First-principles data

RPBE on rescaled r2SCAN geometries predicts that decohesion between adjacent (110) planes in WSi₂ [I4/mmm, #139] (C11b structure, cut between atomic planes 2.27 Å apart, with W and Si outermost on both sides) (remark: not checked against measurements) has a relaxed work of separation W_sep in the 1×1 surface cell (both surfaces combined) of 4.27 J/m^2, an unrelaxed work of separation (both surfaces combined) of 4.55 J/m^2 and a σ_max of the rigid traction–separation curve (estimated at the r²SCAN peak position) of 35.6 GPa.

r2SCAN+rVV10 on r2SCAN geometries gives decohesion between adjacent (101̄1) planes in Al₂O₃ [R3̄c, #167] (corundum-type structure, cut between atomic planes 0.44 Å apart, with O outermost on both sides) (remark: not checked against measurements) a relaxed work of separation W_sep in the 1×1 surface cell (both surfaces combined) of 5.42 J/m^2, an unrelaxed work of separation (both surfaces combined) of 7.96 J/m^2 and a σ_max of the rigid traction–separation curve (estimated at the r²SCAN peak position) of 55.0 GPa.